When a Si vacancy with added 4 H near the interface of SiO2 on the polar faces of 4H-SiC (d = 3.2 Å into 4H-SiC, interface 1: SiO<sub>2</sub>/Si-face 4H-SiC(0001)) is calculated with HISS (remark: one site in one model; not checked against measurements), the binding energy (positive if bound) relative to 4 free H atoms (Fermi level at the CBM of 4H-SiC) is 13.05 eV.